DFT results

HSE06 on r2SCAN geometries run on amorphous In-Zn-O with In:Zn = 1:2, O atom (bonded to 1 In and 3 Zn; 3.45 Å from the defect) at interstitial H (charge -1; as a hydroxyl; nearest metals Zn at 2.5 Å, Zn at 2.6 Å, Zn at 2.6 Å, In at 2.7 Å and In at 2.7 Å) (remark: such values missed their lab check; a learned potential made the glass; it may ionize in a larger cell; metals trap two of the electrons, and in HSE06 such forms are almost never as stable as charge +1; includes a lasting rearrangement of the glass) finished: ¹⁷O quadrupole coupling constant (C_Q) = 3.91 MHz